Compound	Symmetry	Case	Method	Remark	Result
hexagonal AlB<sub>5</sub>N<sub>6</sub>	P-62m, hexagonal	-1.5% [1-100] uniaxial strain	GFN1-xTB (tight binding)	doubtful	hole mass (harmonic mean over directions) 1.274 m_e
trigonal GaAlN<sub>2</sub>	P3m1, trigonal	-	MACE-MPA-0 (machine-learned potential)	-	energy of formation -0.99 eV per atom
tetragonal Ti<sub>2</sub>HgN<sub>2</sub>	P4mm, tetragonal	10 GPa	PBE	-	calculated band gap 0.00 eV
trigonal Ba<sub>2</sub>Bi<sub>2</sub>Te<sub>5</sub>	P-3m1, trigonal	constrained to the Pb<sub>2</sub>Bi<sub>2</sub>Te<sub>5</sub> lattice	rVV10	-	lowest optical phonon at the zone centre (negative if imaginary) -30.23 cm⁻¹
monoclinic Cd<sub>4</sub>SSe<sub>2</sub>Te	Pm, monoclinic	-1.5% [010] uniaxial strain	HSE06@PBE	-	calculated smallest direct gap 0.882 eV
W3MoSe8	P-6m2	-	PBE+D3(BJ)	-	mean electron mass 0.49 electron masses
cubic RbO	F-43m, cubic	-	r2SCAN	-	density of states within about 0.2 eV of the Fermi level 4.881 states/eV per atom; mean Fermi velocity 0.612 10⁵ m/s; energy relative to the P-62m structure 849.9 meV/atom
KNaH2O2	Pm	-	PBEsol	-	mean distance from the K site to its 15 nearest neighbours 2.919 Å